Simulation summary

| Formula | System | Method | Remark | Result |
|---|---|---|---|---|
| a-SiCN:H with 39 at.% H (modeled as Si36N22C28H54) | reaction Si-N + HCl → Si-Cl + H-N of one molecule with one Si-N bond, at one 1.79 Å bond picked for a low product and as typical, with the attacked Si bonded to 4 N, and the leaving N to 3 Si at angles of 112° and 127° to the bond | PBE0-D3(BJ) on r2SCAN+rVV10 geometries | the glass is a bond-switching model; the highest of 3 saddles; a higher saddle may lie on the way | computed E_g (Γ point, TS) 5.44 eV |
| OSG (SiCOH) with two methyl groups per three Si atoms (modeled as Si27C18O45H54) | reaction Si-O + HBr → Si-Br + H-O of one molecule with one Si-O bond, one bond chosen as representative, 1.62 Å long, coordination 3 O + 1 C at the attacked Si and 2 Si at the leaving O, angle at that O 150° | PBE0-D3(BJ) on r2SCAN+rVV10 geometries | the glass is a bond-switching model | computed E_g(Γ) before the molecule arrives 7.91 eV; computed supercell band gap at Γ with the unreacted molecule nearby 7.69 eV; computed E_g (Γ point, TS) 6.95 eV; computed HOMO–LUMO gap of the product cell at Γ 7.69 eV |
| organosilicate glass (SiCOH) with CH2 as a quarter of its bridges (modelled as Si32C16O48H32) | reaction Si-O + HCl → Si-Cl + H-O of one molecule with one Si-O bond, at one 1.63 Å bond picked for a low transition state, with the attacked Si bonded to 2 O and 2 C, and the leaving O to 2 Si at an angle of 134° to the bond | PBE0-D3(BJ) on r2SCAN+rVV10 geometries | the glass is a bond-switching model; the attacked bond doesn't fully break | computed E_g (Γ point, TS) 6.72 eV; computed HOMO–LUMO gap of the product cell at Γ 6.98 eV |
| SiBCN (amorphous, 8 at% H, model formula Si28B24N54C8H10) | reaction Si-C + H2O → Si-OH + H-C of one molecule with one Si-C bond, one site picked for a low-lying TS, d(Si–C) = 1.93 Å, attacked Si bound to 3 N + 1 C, leaving C to 2 B + 2 Si, ∠Si–C–X = 95°, 112°, 129° | PBE0-D3(BJ) on r2SCAN+rVV10 geometries | the glass is a bond-switching model; this glass's gap and easiest reactions may be those of defects; a higher saddle may lie on the way | computed E_g (Γ point, TS) 3.81 eV |